First-principles data

Calculations on Ta₂NbTe₆ (tantalum niobium telluride) (C2/m, no. 12) with r2SCAN+rVV10 yield a mean atomic volume of 27 A^3/atom.
Calculations on YAl₂N₃ (yttrium aluminum nitride) (Cmc2₁, no. 36) with DFT-r2SCAN yield a mean atomic volume of 12 A^3/atom.